DFT results

- InCuGa<sub>2</sub>O<sub>4</sub> (P-6m2, no. 187), aluminum substituting for gallium (Al<sub>Ga</sub>), 1 in 8: DFT-PBEsol lattice constant a 2.972 Å, lattice constant c 12.23 Å, doped-site bond distance d<sub>avg</sub>, averaged over the 6 nearest neighbours 1.938 Å, per-atom volume change ΔV/V<sub>0</sub> -1.014 %
- Y4C4I3Br, sheet: revPBE (remark: doubtful) E<sub>vac</sub> − E<sub>F</sub> 4.25 eV